Calculated properties

Within r²SCAN+rVV10 with HSE06 band edges, monoclinic Nb<sub>2</sub>O<sub>5</sub>(111) with a rhombohedral RbHoO<sub>2</sub>(10-14) overlayer (remark: 4f levels left out) is found to have a valence offset (film less substrate) of 2.06 eV and a conduction offset (film less substrate) of 3.02 eV.

Within DFT (r2SCAN), Ti4CN3 [R-3m] is found to have a density of 5.29 g/cm³, an energy above competing phases of 11 meV/atom, a cohesive energy of 6.81 eV/atom and a states at Fermi level of 0.35 per eV per atom.

Within r²SCAN+rVV10 with HSE06 band edges, I4/mmm Sr2TiO4(001) on R-3m GeSb2Te4(0001) is found to have a valence offset (film less substrate) of -0.457 eV and a conduction offset (film less substrate) of 2.85 eV.

Within r²SCAN+rVV10 with HSE06 band edges, the VSe<sub>2</sub>/1L WS<sub>2</sub> contact (remark: this method failed a lab check: a barrier's change between two contacts, against spectra) is found to have an electron barrier of 1.31 eV and a hole barrier of 0.755 eV.

Within r²SCAN+rVV10, a film of monoclinic ZnSiO<sub>3</sub>(100) on tetragonal MgH<sub>2</sub>(101) is found to have a work of separation of 1.68 J/m², a shortest distance across of 1.65 Å and an interface dipole of -0.428 eV.

Within DFT (r2SCAN), Ba2InNbO6 [Fm-3m] is found to have a shear modulus of 87 GPa and a Young's modulus of 221 GPa.

a Re/AlSb(110) Schottky contact was studied in DFT (r2SCAN), where its interface energy equals 1.33 J/m².

orthorhombic antiperovskite Sr<sub>3</sub>SiO(010) covered by cubic LaZn(100), coincidence cell 3 was studied in r²SCAN+rVV10 with HSE06 band edges (remark: this method failed a lab check: a barrier's change between two metals on one substrate), where its electron barrier equals 0.542 eV and its hole barrier equals 0.141 eV.